Calculated properties

Within MACE-MPA-0 (machine-learned potential), hexagonal Ti2PtAl3 [P6_3/mmc, hexagonal] is found to have an elastic constant C44 of 67.00 GPa, a Poisson's ratio (Hill average) of 0.269, a longitudinal speed of sound in a polycrystal of 5.739 km/s, a transverse speed of sound in a polycrystal of 3.226 km/s and an elastic Debye temperature of 425.0 K.